At the DD-PBE0 level, F-doped amorphous In-Ga-O (one F_O, In:Ga = 1:5) (at an O site originally bonded to Ga at 1.85 Å, Ga at 1.87 Å, Ga at 1.95 Å, Fermi level at the conduction band minimum, against ½F2 and ½O2) (remark: a learned potential made the glass; not checked against measurements; one site in one model; may include the glass's own relaxation) shows a formation energy in charge state +1 of 0.23 eV.

At the HISS level, (N2)_i in amorphous In–Ga–Zn–O (In:Ga:Zn = 4:2:3) (at a site beside a void where it rests at charge 0 as an N2 molecule, with N bonded to no metal, and N bonded to no metal, Fermi level at the conduction band minimum, against N2 gas) (remark: a learned potential made the glass; not checked against measurements; without dispersion; one site in one model) shows a formation energy in charge state 0 of 2.27 eV.